DFT results

With ωB97M-V//r²SCAN+rVV10, we obtain for the ligand transfer F* + AlH(CH3)2 → H* + AlF(CH3)2, which hands H to a top Al atom (originally bonded to 5 F) on 5-coordinate surface site on α-AlF3(01-12) (1.92 nm² slab cell) (remark: r2SCAN+rVV10 missed its lab check on barriers; a lower path may exist; the saddle may be that of another motion) an Ea from the adsorbed state of 2.12 eV, a TS energy relative to separated reactants of -0.32 eV, an activation energy of the reverse reaction, measured from the adsorbed products of 1.71 eV and an overall activation barrier including product desorption (maximum energy increase from any state to a subsequent one) of 2.85 eV. Calculations on the reaction CCl4(g) → CCl3* + Cl* (dissociative adsorption; CCl3 goes to the As atom and Cl to the Ga atom) at a threefold atom at the trench's edge and the dimer atom that it bears (bare Ga and bare As) on clean GaAs(001)-β2(2×4) (in-plane supercell area 2.55 nm²) with rev-vdW-DF2//r²SCAN+rVV10 (remark: r2SCAN+rVV10 missed its lab check on barriers; a carrier lies partly on the slab's underside; a spin crossing wasn't calculated; a structure isn't fully relaxed; its electronic state is in doubt; the path was followed in a higher electronic state) yield an activation energy (largest minimum-to-saddle rise) of 0.37 eV, a transition state energy with respect to the isolated reactants of -0.09 eV, a back-reaction barrier (largest minimum-to-saddle climb) of 1.89 eV and an overall activation energy, largest rise from any state to a later one of 0.37 eV. Calculations on the etch step (*Si)2(*SiF)Si• + SF4(g) → (*Si)2(*SiF)SiF + SF3(g) (the dangling bond taking F from SF4) on Si(100)-(2×1), with one F on each dimer atom (1.18 nm² cell) with HSE06-D3(BJ)//r²SCAN+rVV10 with a ωB97M-V cluster correction (remark: r2SCAN+rVV10 missed its lab check on barriers; semilocal DFT tends to lower or remove radicals' barriers) yield an Ea (from the adsorbed state) of 0.25 eV, a barrier height relative to the separated reactants of 0.13 eV and a backward barrier from a reaction intermediate of 2.11 eV. With RPBE//r²SCAN+rVV10, we obtain for the reaction SiHCl3(g) → SiCl3* + H* (dissociative adsorption) at the two atoms of one dimer (bare Ge and bare Ge) on otherwise Cl-terminated Ge(001)-(2×1) (in-plane supercell area 2.56 nm²) (remark: r2SCAN+rVV10 missed its lab check on barriers) an Ea from the adsorbed state of 1.24 eV, a transition state energy with respect to the isolated reactants of 1.36 eV, a barrier for the reverse reaction of 1.57 eV and an overall activation energy, largest rise from any state to a later one of 1.36 eV.